We ran r2SCAN on CuPt$_2$S$_4$ [P2/m] and found that its 3d-projected electron count per Cu site in the occupied bands is 9.7, its copper 3d band centre (filled states only, valence band top at zero) is -2.18 eV, its 5d-projected electron count per Pt site in the occupied bands is 8.4, its platinum 5d band centre (filled states only, valence band top at zero) is -4.24 eV, its 3p-projected electron count per S site in the occupied bands is 4.5 and its sulfur 3p band centre (filled states only, valence band top at zero) is -4.34 eV.